DFT results

Mg8RhPd2 (space group Immm) was studied in r²SCAN, where its electric field gradient V_zz at Rh equals -3.63 ×10²¹ V/m², its EFG asymmetry parameter η at the Rh site equals 0.29, its electric field gradient V_zz at Pd equals -1.78 ×10²¹ V/m², its EFG asymmetry parameter η at the Pd site equals 0.86, its Pd quadrupolar coupling magnitude equals 28.5 MHz and its Pd NQR frequency ν_NQR (highest line) equals 7.71 MHz. rhombohedral Sr2Pt6SiAs (space group R-3m) was studied in r²SCAN, where its nearest-neighbour bond length d(Pt–Si) equals 2.40 angstrom, its nearest-neighbour bond length d(Pt–As) equals 2.44 angstrom and its nearest-neighbour bond length d(Sr–Pt) equals 3.18 angstrom. Within r2SCAN+rVV10, monoclinic NH4VO2(SO4)·3H2O (space group P21) is found to have a calculated electronic band gap of 3.30 eV. Within r2SCAN+rVV10, monoclinic rubidium strontium uranium selenide (Rb2SrUSe4) (space group P2/m) is found to have an average volume per atom of 32.6 Å^3/atom.